Simulation summary

According to r²SCAN, a (001)-oriented tetragonal TaRu2 surface in I41/amd (t_film = 6.0 Å) has a surface energy σ of 2.92 J/m². At the LDA level, monoclinic Zr2TiTe6 in C2/m shows a mean atomic volume of 27.6 Å³ per atom.